At the LAK level, orthorhombic K₂La₂BiSb (Imm2) (1/1 superlattice) shows a computed band gap of 0.00 eV.